{"compound": "gaseous BMe2Et", "system": "name: ethyldimethylborane", "method": "binary-encounter-Bethe (BEB) theory on G0W0 levels//ωB97X-D3(BJ)", "remark": "this method missed its lab check", "peak electron-impact total ionization cross section (TICS) [Å²]": 14.7}
{"compound": "gaseous GeMe3(SMe)", "system": "name: (methanethiolato)trimethylgermane", "method": "binary-encounter-Bethe (BEB) theory on G0W0 levels//ωB97X-D3(BJ)", "remark": "this method missed its lab check", "peak electron-impact total ionization cross section (TICS) [Å²]": 20.9}
{"compound": "gaseous MoO(NH2)2", "system": "name: diamidooxomolybdenum", "method": "binary-encounter-Bethe (BEB) theory on G0W0 levels//ωB97X-D3(BJ)", "remark": "not checked against measurements; a ground state's spin is unsure", "peak electron-impact total ionization cross section (TICS) [Å²]": 13.1, "incident electron energy at maximum ionization cross section [eV]": 76}
{"compound": "gaseous α-terpinene", "system": "name: 1-isopropyl-4-methyl-1,3-cyclohexadiene", "method": "binary-encounter-Bethe (BEB) theory on G0W0 levels//ωB97X-D3(BJ)", "remark": "this method missed its lab check", "peak electron-impact total ionization cross section (TICS) [Å²]": 27.2}
{"compound": "gaseous CF4", "system": "name: carbon tetrafluoride", "method": "binary-encounter-Bethe (BEB) theory on G0W0 levels//ωB97X-D3(BJ)", "remark": "this method missed its lab check", "peak electron-impact total ionization cross section (TICS) [Å²]": 5.97}
{"compound": "gaseous GeH(GeH3)", "system": "name: (germyl)hydridogermanium", "method": "binary-encounter-Bethe (BEB) theory on Hartree-Fock orbitals with an ωB97M-V threshold", "remark": "this method missed its lab check", "peak electron-impact total ionization cross section (TICS) [Å²]": 9.45}
{"compound": "gaseous BOI", "system": "name: iodooxoboron", "method": "binary-encounter-Bethe (BEB) theory on G0W0 levels//ωB97X-D3(BJ)", "remark": "this method missed its lab check", "peak electron-impact total ionization cross section (TICS) [Å²]": 7.63}